| Formula | Space group | Method | Calculated band gap [eV] |
|---|---|---|---|
| LuSrTlO4 | Pnma | DFT-HSE06 | 3.00 |